{"formula": "Ru5Al3", "sg": "P-6m2", "xc": "PBEsol+SOC", "mean density of states in a window of roughly ±0.2 eV centred on E_F [states/eV per atom]": 0.701}
{"formula": "In₄AlN₄Sb", "sg": "R3m", "xc": "PBEsol", "mean density of states in a window of roughly ±0.2 eV centred on E_F [states/eV per atom]": 0.148}
{"formula": "LuMo₅", "sg": "P4/mmm", "case": "-1% axial strain in the [100] direction", "xc": "WC", "mean density of states in a window of roughly ±0.2 eV centred on E_F [states/eV per atom]": 0.763}
{"formula": "Nb₂MoCo", "sg": "P4/mmm", "case": "+3.6% axial strain in the [001] direction", "xc": "PBEsol+SOC", "mean density of states in a window of roughly ±0.2 eV centred on E_F [states/eV per atom]": 0.913, "maximum site-projected spin moment [μ_B]": 1.103, "max. abs. orbital moment on a single atom [μ_B]": 0.072}
{"formula": "TiCoSi", "sg": "P4/nmm", "xc": "r²SCAN", "mean density of states in a window of roughly ±0.2 eV centred on E_F [states/eV per atom]": 0.747}
{"formula": "Sc2Pd2PBiO2", "sg": "P4mm", "xc": "HSE06", "mean density of states in a window of roughly ±0.2 eV centred on E_F [states/eV per atom]": 0.349}
{"formula": "Fe₂CoSi", "sg": "F4̄3m", "case": "fixed Fe₂CoGe cell", "xc": "PBEsol", "mean density of states in a window of roughly ±0.2 eV centred on E_F [states/eV per atom]": 0.446, "mean Fermi velocity ⟨v_F⟩ [10⁵ m/s]": 3.841, "spin polarization ratio near the Fermi energy [%]": 41.01, "maximum site-projected spin moment [μ_B]": 2.678}
{"formula": "ZnAg", "sg": "I4₁/amd", "xc": "r²SCAN", "mean density of states in a window of roughly ±0.2 eV centred on E_F [states/eV per atom]": 0.170, "mean Fermi velocity ⟨v_F⟩ [10⁵ m/s]": 13.48, "polarization-averaged intraband plasma energy [eV]": 8.182, "in-plane Drude plasma frequency [eV]": 9.097, "Drude ħω_p (c-axis component) [eV]": 5.942, "direction-averaged ρλ [10⁻¹⁶ Ω m²]": 10.89}
{"formula": "Cr₂CoAl₃", "sg": "P4/mmm", "xc": "HISS", "remark": "not the ground state; doubtful: it relaxed to a cell whose proportions differ from the given one's by over 8%", "mean density of states in a window of roughly ±0.2 eV centred on E_F [states/eV per atom]": 0.202, "spin polarization ratio near the Fermi energy [%]": 37.17, "arithmetic mean of the Voigt and Reuss shear moduli [GPa]": 77.57, "Young's modulus E in the Hill approximation [GPa]": 188.7, "elastic stiffness constant C11 [GPa]": 215.1, "elastic stiffness constant C12 [GPa]": 59.49}
{"formula": "Pd₂AgSn", "sg": "P4/mmm", "case": "fixed Au₂AgSn cell", "xc": "WC", "mean density of states in a window of roughly ±0.2 eV centred on E_F [states/eV per atom]": 0.420}
{"formula": "MnP-type tungsten phosphide", "case": "under biaxial strain of +2% in the (010) plane", "xc": "PBEsol", "mean density of states in a window of roughly ±0.2 eV centred on E_F [states/eV per atom]": 0.487, "strain-induced change in total energy [meV/atom]": 17.07, "mean in-plane normal stress in the tension-positive convention [GPa]": 9.149}
{"formula": "TiNb₃", "sg": "P4/nmm", "xc": "r²SCAN", "mean density of states in a window of roughly ±0.2 eV centred on E_F [states/eV per atom]": 1.639}
{"formula": "CaHfPt₂Sn", "sg": "I4̄m2", "xc": "r²SCAN", "mean density of states in a window of roughly ±0.2 eV centred on E_F [states/eV per atom]": 0.587}
{"formula": "WRuNi2", "sg": "I4/mmm", "xc": "PBEsol", "mean density of states in a window of roughly ±0.2 eV centred on E_F [states/eV per atom]": 1.085, "arithmetic mean of the Voigt and Reuss shear moduli [GPa]": 124.7, "Young's modulus E in the Hill approximation [GPa]": 327.4, "polarization-averaged intraband plasma energy [eV]": 4.172, "in-plane Drude plasma frequency [eV]": 4.178, "Drude ħω_p (c-axis component) [eV]": 4.161}
{"formula": "Y₂Ni₂Sn", "sg": "Immm", "xc": "PBEsol", "mean density of states in a window of roughly ±0.2 eV centred on E_F [states/eV per atom]": 0.739}
{"formula": "Ni2AlGa", "sg": "P4/mmm", "xc": "LDA", "mean density of states in a window of roughly ±0.2 eV centred on E_F [states/eV per atom]": 0.406, "mean Fermi velocity ⟨v_F⟩ [10⁵ m/s]": 6.934}
{"formula": "titanium nitride (TiN)", "xc": "LAK", "mean density of states in a window of roughly ±0.2 eV centred on E_F [states/eV per atom]": 0.427, "mean Fermi velocity ⟨v_F⟩ [10⁵ m/s]": 7.041}
{"formula": "NbIrZn", "sg": "Cmcm", "xc": "r²SCAN", "mean density of states in a window of roughly ±0.2 eV centred on E_F [states/eV per atom]": 0.452}
{"formula": "titanium diselenide (TiSe₂)", "sg": "P6₃mc", "xc": "OFR2", "mean density of states in a window of roughly ±0.2 eV centred on E_F [states/eV per atom]": 0.297}
{"formula": "Sc4SbGaN2", "sg": "P-6m2", "xc": "HSE06", "mean density of states in a window of roughly ±0.2 eV centred on E_F [states/eV per atom]": 0.373}
{"formula": "Sr₂MnO₂Cl₂", "sg": "I4/mmm", "xc": "LDA", "mean density of states in a window of roughly ±0.2 eV centred on E_F [states/eV per atom]": 0.339, "spin polarization ratio near the Fermi energy [%]": -72.85, "maximum site-projected spin moment [μ_B]": 3.662}
{"formula": "HfWSi₂C₄", "sg": "P3m1", "xc": "r²SCAN", "mean density of states in a window of roughly ±0.2 eV centred on E_F [states/eV per atom]": 0.301}
{"formula": "Mg₂AgZn₂Hg", "sg": "C2/m", "case": "under biaxial strain of +2.25% in the (001) plane", "xc": "r²SCAN", "mean density of states in a window of roughly ±0.2 eV centred on E_F [states/eV per atom]": 0.263, "mean in-plane normal stress in the tension-positive convention [GPa]": 3.060}
{"formula": "Rh₂Ge", "sg": "P6̄2m", "xc": "rSCAN", "mean density of states in a window of roughly ±0.2 eV centred on E_F [states/eV per atom]": 0.817}
{"formula": "Ca₃PdAs₄", "sg": "Immm", "case": "fixed Sr₃PdAs₄ cell", "xc": "r²SCAN", "mean density of states in a window of roughly ±0.2 eV centred on E_F [states/eV per atom]": 0.273}
{"formula": "Ti₃Sn", "sg": "Pmmn", "case": "fixed Ti₃Al cell", "xc": "PBEsol", "mean density of states in a window of roughly ±0.2 eV centred on E_F [states/eV per atom]": 0.996}
{"formula": "HfNb₂Mo₃", "sg": "P4/mmm", "xc": "OFR2", "mean density of states in a window of roughly ±0.2 eV centred on E_F [states/eV per atom]": 1.079}
{"formula": "Sc2ZnSb", "sg": "Amm2", "case": "on the lattice of Y2ZnSb", "xc": "HISS+SOC", "mean density of states in a window of roughly ±0.2 eV centred on E_F [states/eV per atom]": 0.551, "mean Fermi velocity ⟨v_F⟩ [10⁵ m/s]": 4.102}
{"formula": "Ag6Zn", "sg": "C2/m", "xc": "HSE06", "mean density of states in a window of roughly ±0.2 eV centred on E_F [states/eV per atom]": 0.248}
{"formula": "Nb₂MoRu", "sg": "Fm3̄m", "xc": "MVS", "mean density of states in a window of roughly ±0.2 eV centred on E_F [states/eV per atom]": 0.475, "mean Fermi velocity ⟨v_F⟩ [10⁵ m/s]": 3.950}
{"formula": "TiPdNiGa", "sg": "F-43m", "xc": "M06-SX", "mean density of states in a window of roughly ±0.2 eV centred on E_F [states/eV per atom]": 0.425, "mean Fermi velocity ⟨v_F⟩ [10⁵ m/s]": 6.847}
{"formula": "MoNi₂", "sg": "C2/c", "xc": "r²SCAN+rVV10", "mean density of states in a window of roughly ±0.2 eV centred on E_F [states/eV per atom]": 0.754}